crystal, space group, theory, formation energy per atom [eV per atom]
Al5Ru2Co2Rh, "P4/mmm, tetragonal", HSE06, -0.79